Simulation summary

With finite-field PBEsol, we obtain for those unreacted O-H bonds that were held in place (3 per cell) around the step O-HfBr3* + H2O → O-HfBr2(OH)* + HBr (earlier: HfBr4 binds at O-H and loses Br as HBr) on Q³ α-cristobalite SiO2(101) surface (4.9 SiOH nm⁻²) (1.6 nm² cell) (remark: not checked against measurements; each bond is taken as a local mode) a summed IR stretch intensity (before the step, E ⊥ surface) of 171 km/mol.
Calculations on those unreacted Si-H bonds that were held in place (14 per cell) around the step BH3(g) + H* → BH2* + H2(g) (at a surface Ge atom next to Ge) on Si(001)-(2×1):H surface (2.4 nm² cell) with finite-field PBEsol (remark: not checked against measurements; each bond is taken as a local mode) yield a summed IR stretch intensity (before the step, E ⊥ surface) of 185 km/mol.